{"formula": "clean (110) facet of Cu", "case": "tetrakis(dimethylamido)hafnium adsorbed on a full inhibitor layer of butanethiol (bound by BuSH → C4H9S* + ½ H2; 5.6 per nm²), less one molecule per cell,, 1.08 nm² cell", "xc": "transition-state theory on rev-vdW-DF2//r2SCAN+rVV10", "remark": "not checked against measurements; with estimated vibrations", "log10(k_des/s⁻¹) for molecular desorption at 150 °C": 12.5}
{"formula": "otherwise H-terminated Si(001)-2×1", "case": "gain peak (mostly the Ge-H stretch of GeH bonded to Ge and two Si) in the infrared difference spectrum (after less before, reacting groups only, field normal to the surface, 20 cm-1 line width) of the step H2O(g) → OH* + H* (at the two atoms of one dimer (bare Ge and bare Ge)), 2.4 nm² cell", "xc": "r2SCAN+rVV10", "remark": "not checked against measurements; this method's intensities are noisy on Si and Ge, and weak ones by twofold or more; the product may have lower forms", "IR intensity increase ΔI per cell, as one line of the same peak height [km/mol]": 26}
{"formula": "Ru", "sg": "No. 194", "case": "substrate-free layer, 0.64 nm thick, parallel to the (0001) plane, 3 atomic layers, with 7.9 O atoms/nm² adsorbed in an ordered layer on the top face", "xc": "r2SCAN", "z(O) − z(highest film atom) [angstrom]": 1.17, "smallest O adatom–Ru nearest-neighbour separation [angstrom]": 1.98}
{"formula": "single Cu adatom on Ta(110) with 0.25 ML Ru substituted into the top layer", "xc": "r2SCAN+rVV10", "remark": "the added element's arrangement is assumed", "nearest-neighbor Ta distance at the saddle point of the minimum-barrier hop [angstrom]": 2.49, "hTS of the easiest hop (zero at the clean surface's outermost atom) [angstrom]": 2.02, "net atomic charge from Bader analysis at the saddle of the easiest hop [e]": -0.38, "abs(μ_spin) on the adatom (Hirshfeld, easiest-hop saddle) [Bohr magnetons]": 0.00}
{"formula": "Mo", "sg": "Im-3m", "case": "Si migration by the vacancy mechanism, on Mo's site, paired with a vacancy of Mo", "xc": "r2SCAN", "remark": "this method missed its lab check on differences between solutes", "Ea for diffusion, equilibrium cv [eV]": 4.32, "activation energy for diffusion with a frozen-in vacancy concentration [eV]": 1.21}
{"formula": "wurtzite OZn", "sg": "No. 186", "case": "substitutional Au on the Zn site, charge -1, Au relaxed off the site, no free-carrier scattering, 1e20 defects/cm³, averaged over directions", "xc": "PBEsol (partly with r2SCAN force constants) + T-matrix and Boltzmann transport", "remark": "the same calculation in r2SCAN missed its lab check on dopants that give free carriers; the defect's scattering is probably a little low", "relative decrease in lattice thermal conductivity κL at 300 K [%]": 51, "defect-induced thermal resistivity at 300 K [m K/kW]": 23}
{"formula": "CHNH(ads) → CH(ads) + NH(ads) on ZrSi2(021) (Si termination, axis order c < a < b)", "xc": "harmonic transition-state theory on rev-vdW-DF2", "remark": "this method missed its lab check on barriers", "log₁₀ of the forward rate constant kf (s⁻¹) at 200 °C": 5.4, "log₁₀ of the forward rate constant kf (s⁻¹) at 300 °C": 6.7, "log₁₀ of the forward rate constant kf (s⁻¹) at 400 °C": 7.6, "log10 of the site-normalized backward rate constant in s⁻¹ at unit coverages, 300 °C": -4.9}
{"formula": "hydrogenated amorphous silicon carbide (SiC:H) with 42% H (modelled as Si40C44H60)", "case": "reaction Si-Si + NH3 → Si-NH2 + H-Si of one molecule with one Si-Si bond, at one 2.39 Å bond picked for a low transition state, with the attacked Si bonded to 2 C and 2 Si, and the leaving Si to 1 H, 2 C and 1 Si at angles of 98°, 116° and 116° to the bond", "xc": "rev-vdW-DF2 on r2SCAN+rVV10 geometries", "remark": "barely checked against measurements; the glass is a bond-switching model; probably about 0.2 eV too low, to judge by coupled cluster on molecules", "barrier height ΔE‡ relative to the infinitely separated molecule and glass [eV]": 1.38, "activation energy Ea from the lowest-energy pre-reaction state at the bond [eV]": 1.26}
{"formula": "N2 adsorbed on Ni-terminated δ-Ni2Si(100) (axes b < a < c)", "xc": "rev-vdW-DF2", "remark": "this method missed its lab check", "Ead (negative = bound) [eV]": -0.91, "formation energy ΔEf with respect to gaseous NH3 and H2 [eV]": 0.78}
{"formula": "Al3Ir", "sg": "No. 194", "case": "chemical (antisite) disorder, long-range order parameter 0.00, where 1 is ordered and 0 random, atoms at rest, averaged over directions", "xc": "LDA + Kubo-Greenwood on PBEsol geometries", "remark": "not checked against measurements; the perfect host distorts too; the lattice partly rebuilt itself on relaxing; a cell changed shape, which a film might not allow; not fully relaxed", "electrical resistivity in the T → 0 limit [μΩ·cm]": 194}
{"formula": "amorphous In-Ga-Zn oxide (In:Ga:Zn = 2:3:1)", "case": "O atom (bonded to 1 In and 2 Ga; 3.84 Å from the defect) at interstitial H (charge -1; as a hydroxyl; nearest metals Zn at 2.4 Å, In at 2.5 Å, In at 2.5 Å, In at 2.6 Å and In at 2.9 Å)", "xc": "r2SCAN", "remark": "such values missed their lab check; a learned potential made the glass; metals trap two of the electrons, and in HSE06 such forms are almost never as stable as charge +1; includes a lasting rearrangement of the glass; the sign means little, as η is near 1", "¹⁷O quadrupolar coupling constant C_Q [MHz]": 5.57, "quadrupolar asymmetry parameter ηQ": 0.92}
{"formula": "amorphous gallium-zinc oxide (1:5 Ga:Zn)", "case": "Zn atom (neighbours O at 1.96, 1.99, 2.13 and 2.22 Å; H at 1.86 Å; nearest metal Zn at 2.77 Å; 1.86 Å from the defect) at an O vacancy holding one H (charge 0; as H on metal; the missing O was bonded to 4 Zn; nearest metals Zn at 1.9 Å, Zn at 1.9 Å, Zn at 1.9 Å, Zn at 2.7 Å and Zn at 2.9 Å)", "xc": "HSE06 on r2SCAN geometries", "remark": "a learned potential made the glass; it may ionize in a larger cell; this form is never the stable one in HSE06", "s-projected atomic spin population (PAW sphere) [electrons]": 0.008, "np↑ − np↓ within the atomic PAW sphere [electrons]": 0.008, "d component of the site-projected spin magnetisation (PAW sphere) [electrons]": 0.003}
{"formula": "clean (0001) facet of Co", "case": "1.47 nm² cell", "xc": "r2SCAN+rVV10", "Φ [eV]": 5.10}
{"formula": "gas-phase reaction La(OEt)3 → La(OH)(OEt)2 + C2H4", "xc": "ωB97M(2)//PBE0-D3(BJ)", "remark": "not checked against measurements", "one-step enthalpic barrier at 298 K [kJ mol⁻¹]": 275.8}
{"formula": "H-terminated Ge0.875Sn0.125(001)-(2×1) apart from the reaction site, pseudomorphically strained to Ge (−1.9%)", "case": "reaction Cl* + H* → HCl(g) (recombinative desorption) at neighbouring atoms of two dimers in one row (Ge-Cl and Ge-H), 2.56 nm² cell", "xc": "HSE06-D3(BJ)//r2SCAN+rVV10", "remark": "not checked against measurements; one random arrangement of the alloy", "reaction energy including product desorption [eV]": 2.16, "surface reaction energy excluding product desorption [eV]": 1.97, "desorption energy E_des (gaseous product) [eV]": 0.19}
{"formula": "the gas-phase dissociative electron attachment e⁻ + Ta(O)Me → TaO⁻ + CH3", "xc": "PBE0-D3(BJ)//ωB97X-D3(BJ)", "remark": "not checked against measurements", "thermochemical threshold Eth(0 K) [eV]": 1.81}
{"formula": "reaction Co(tmeda)Cl2* → Co(CH3N(CH3)CH2CHN(CH3)CH3)Cl2* + H* on Si-terminated CoSi2(111)", "case": "tmeda: tetramethylethylenediamine", "xc": "harmonic transition-state theory on RPBE//rev-vdW-DF2", "remark": "the path may rise further; the barrier may be too low, as DFT didn't follow the whole path; only an estimate, as no saddle converged", "log₁₀ of the forward rate constant kf (s⁻¹) at 200 °C": -12.1, "log₁₀ of the forward rate constant kf (s⁻¹) at 300 °C": -8.2, "log₁₀ of the forward rate constant kf (s⁻¹) at 400 °C": -5.4, "log10 of the reaction probability per incident gas molecule at 300 °C": -23.5}
{"formula": "gaseous MoCl4(PMe3)", "case": "name: tetrachloro(trimethylphosphine)molybdenum", "xc": "binary-encounter-Bethe (BEB) theory on Hartree-Fock orbitals with an ωB97M-V threshold", "remark": "not checked against measurements; Hartree-Fock's electronic state may differ from DFT's", "total ionization cross section at an incident electron energy of 70 eV [Å²]": 27.9, "total ionization cross section at an incident electron energy of 100 eV [Å²]": 27.0, "total ionization cross section at an incident electron energy of 200 eV [Å²]": 21.1, "total ionization cross section at an incident electron energy of 500 eV [Å²]": 12.2, "total ionization cross section at an incident electron energy of 1000 eV [Å²]": 7.38}
{"formula": "hydroxylated (101) face of α-cristobalite (SiO2) bearing 4.9 Q³ silanols per nm²", "case": "etch step (*O)3SiF + HF(g) + iPrOH(g) → (*O)2SiF2 + *OH + CH3(CH(CH3)(OH))(g) (HF breaking the Si-O back bond, with iPrOH as the proton's relay), 1.63 nm² cell", "xc": "r2SCAN+rVV10", "remark": "charges from the smooth valence density", "Bader charge on the reacting Si in the TS [e]": 3.27, "Bader charge on the reacting F in the TS [e]": -0.85}
{"formula": "Σ21 (111) twist grain boundary in fcc Ir", "xc": "r2SCAN", "minimum Ir-Ir internuclear distance [angstrom]": 2.55}
{"formula": "the Ni vacancy on Al/Ni-terminated D513 Ni2Al3(01-11)", "case": "ideal cut, lowest-energy termination", "xc": "RPBE", "remark": "the same calculation in r2SCAN missed its lab check on pure metals' adatoms; a lower path may exist; this ideal face wouldn't be stable in equilibrium", "migration energy perpendicular to [100] [eV]": 2.29, "activation energy for diffusion perpendicular to [100] (formation + migration), stoichiometric crystal at 300 °C [eV]": 2.46}
{"formula": "gas-phase reaction SiCl(CH3)3 + SiH3NHSiH3 → Si(CH3)3(N(SiH3)2) + HCl", "case": "second reactant: a molecular model of an imide bridge; surface modeled: silicon nitride", "xc": "ωB97X-D3(BJ)", "first reactant's reacting Si–Cl bond length [angstrom]": 2.08, "Mayer bond order of the reacting Si-Cl bond in the first reactant": 1.09, "q(Si) (Hirshfeld, reactant 1) [e]": 0.39, "d(H–N) of the reacting bond in the second reactant [angstrom]": 1.01, "Mayer bond order of the second reactant's reacting hydrogen–nitrogen bond": 0.91}
{"formula": "amorphous Si3N4 with 4.3 NH2 and 4.3 NH per 100 Å² of surface", "case": "reaction Ru(tmm)(CO)3 → Ru(tmm)(CO)2* + CO (Ru(tmm)(CO)3 = tricarbonyl(trimethylenemethane)ruthenium) at a full inhibitor layer of CF3COOH (bound by CF3COOH + NH2* → C2O2F3* + NH3; 3.4 per nm²), 1.16 nm² cell", "xc": "ωB97M-V//r2SCAN+rVV10", "remark": "not checked against measurements; its edge-sharing tetrahedra may be unusually reactive; one patch of a glass that a learned potential made; the slab has a lower form", "TS energy relative to separated reactants [eV]": 1.37, "reaction barrier from the adsorbed state [eV]": 1.97, "transition-state energy difference between the inhibited and uninhibited surfaces (inhibited − uninhibited, each at its best site) [eV]": 0.52, "E(adsorbed products) − E(separated reactants) [eV]": 1.01, "ΔE, separated reactants → separated products [eV]": 1.15}
{"formula": "Kr + Ba system (two neutral atoms in free space)", "case": "lowest electronic state found, relative to the separate atoms", "xc": "scalar-relativistic PBE0", "remark": "not checked against measurements", "interaction energy ΔE_int at 3.75 Å [eV]": 0.094, "interaction energy ΔE_int at 4 Å [eV]": 0.055}
{"formula": "O vacancy with added NH near the interface of amorphous Al2O3 on bixbyite In2O3(001)", "case": "0.1 Å into the amorphous Al2O3 from interface 1", "xc": "HISS", "remark": "one site in one model; includes a wider rearrangement of the stack; not checked against measurements", "EB vs. free NH radical, positive if bound, constant charge +1 [eV]": 3.04, "EB vs. free NH radical, positive if bound, constant charge 0 [eV]": 4.26, "binding energy (positive if bound) relative to a free NH radical (Fermi level at the CBM of bixbyite In2O3) [eV]": 4.26}
{"formula": "tetragonal (P42/nmc) ZrO2 with Y on 6.25% of the cation sites, compensating vacancies on 1.56% of the O sites and uncompensated vacancies on 1.56% of the O sites", "case": "stress-free, one quasi-random Zr30Y2O62 cell", "xc": "HSE06 on r2SCAN+rVV10 geometries", "remark": "not checked against measurements", "E_HOMO − E_HOMO(polar Pca2_1 phase), anion-aligned [eV]": 0.54, "CBM position referenced to the CBM of the polar Pca21 phase, using anion alignment [eV]": 0.45}
{"formula": "amorphous indium-zinc oxide (2:1 In:Zn)", "case": "O atom (bonded to 2 In and 2 Zn at 1.92 to 2.36 Å), defect-free, quenched sample 2", "xc": "HSE06 on r2SCAN geometries", "remark": "such values missed their lab check; a learned potential made the glass", "¹⁷O quadrupolar coupling constant C_Q [MHz]": -2.76}
{"formula": "the gas-phase dissociative electron attachment e⁻ + nOctSH → CH3CH2CH2CH2CH2CH2CH2CH2⁻ + SH", "case": "parent molecule: 1-octanethiol", "xc": "r2SCAN-D4//ωB97X-D3(BJ)", "remark": "not checked against measurements", "thermochemical threshold Eth(0 K) [eV]": 3.05}
{"formula": "P21/c monoclinic HfO2 with 12.5% Al and 6.25% Si cation-site substitution and 3.12% compensating O-site vacancies", "case": "stress-free, one quasi-random Hf26Al4Si2O62 cell", "xc": "r2SCAN", "remark": "not checked against measurements", "direction-averaged optical permittivity": 4.24}
{"formula": "zinc-blende InP", "case": "substitutional Ag on the In site, charge -2, no free-carrier scattering, 1e20 defects/cm³", "xc": "r2SCAN + T-matrix and Boltzmann transport", "remark": "this method missed its lab check on dopants that give free carriers; the defect's scattering is probably a little low; the change in the bonds probably reaches beyond the atoms calculated", "mean phonon-defect scattering rate τ⁻¹ at 0.5 THz from the force-constant perturbation VK alone [ns⁻¹]": 0.030, "mean phonon-defect scattering rate τ⁻¹ at 1 THz from the force-constant perturbation VK alone [ns⁻¹]": 0.91, "mean phonon-defect scattering rate τ⁻¹ at 1.5 THz from the force-constant perturbation VK alone [ns⁻¹]": 33, "mean phonon-defect scattering rate τ⁻¹ at 2 THz from the force-constant perturbation VK alone [ns⁻¹]": 46, "mean phonon-defect scattering rate τ⁻¹ at 3 THz from the force-constant perturbation VK alone [ns⁻¹]": 38}
{"formula": "ordered GeSe0.75S0.25", "sg": "No. 2", "case": "interstitial Cl, an ordered alloy", "xc": "r2SCAN+rVV10 with HSE06 band edges", "remark": "a lower state may be missing", "E(-/+) - E_VBM [eV]": 0.59, "E_CBM - E(-/+) [eV]": 0.86}
{"formula": "gaseous TeH(NCO)", "case": "name: hydrido(isocyanato)tellurium", "xc": "binary-encounter-Bethe (BEB) theory on Hartree-Fock orbitals with an ωB97M-V threshold", "remark": "not checked against measurements", "total ionization cross section at an incident electron energy of 10 eV [Å²]": 0.281, "total ionization cross section at an incident electron energy of 12 eV [Å²]": 0.786, "total ionization cross section at an incident electron energy of 15 eV [Å²]": 1.82, "total ionization cross section at an incident electron energy of 20 eV [Å²]": 3.61, "total ionization cross section at an incident electron energy of 30 eV [Å²]": 6.34, "total ionization cross section at an incident electron energy of 50 eV [Å²]": 8.52}